Calculations on MoV9 [C2/m] with HSE06 yield an energy of formation of 0.0 eV/atom. With PBEsol, we obtain for a lead dopant on an aluminum site in rhombohedral lanthanum aluminum oxide (Pb doping level: 25%) (remark: doubtful: the moment doesn't fit the electron count, so bands are partly filled on this k-mesh) a net spin moment of the cell of 0.757 μB and a largest spin moment on one atom of 0.154 μB. Calculations on a (110) slab of ZnAu2Hf (about 9 Å thick, with manganese in place of the outermost hafnium) with r2SCAN yield a work function of 4.4 eV. Calculations on a hafnium dopant on a titanium site in MoTi2 [I4/mmm] (site fraction 1/18) with PBEsol yield a density of states within about 0.4 eV of the Fermi level of 1.448 states/eV per atom. Calculations on Al2Ir [P31m] with HISS yield a density of states within about 0.4 eV of the Fermi level of 0.180 states/eV per atom. Calculations on CuPt2Mo [Cmmm] with PBEsol yield a computed band gap of 0.0 eV. With PBEsol, we obtain for a neutral La vacancy in a sheet of LaTe2S (32-atom cell) (remark: doubtful) a work function of 5.2 eV. With HSE06, we obtain for a gallium dopant on a zinc site in ZnSr2O3 [C2/c] (site fraction 1/4) a substitution energy of 0.9 eV. Calculations on a neutral tungsten antisite on the niobium site in WNbS4 [P1] (36-atom supercell, referenced to the pure elements) with rVV10 yield a defect formation energy of 0.8 eV. With PBEsol, we obtain for a neutral interstitial lithium atom in NbTaO5 [Pm] (28-atom supercell, referenced to the pure elements) a defect formation energy of -1.9 eV. Calculations on Sr2TeH2 [I4/mmm] with PBEsol+D3 (remark: doubtful: it includes the strain energy of another functional's geometry) yield an energy of formation of -1.1 eV/atom. With r2SCAN, we obtain for As substituting for O in 2H-YCuO2 [P63/mmc] (1 in 16) a substitution energy of 5.7 eV. Calculations on the (101) surface of VSn2 [I4/mcm] (6.2 Å film) with PBEsol yield a surface energy of 1.1 J/m2. With PBEsol, we obtain for TlAsSe3 [P21] (remark: without LO-TO splitting) a top optical phonon of 272 cm-1. With r2SCAN, we obtain for the Ag7Au2(10-10) surface [P-62m] (13.7 Å thin film) a density of states within about 0.2 eV of the Fermi level of 0.259 states/eV per atom. With r2SCAN, we obtain for PdZr2Se6 [C2/m] a volume of 22 Å³/atom.